K2LiLuF6 [Fm-3m] / HSE06 / calculated E_gap: 9.01 eV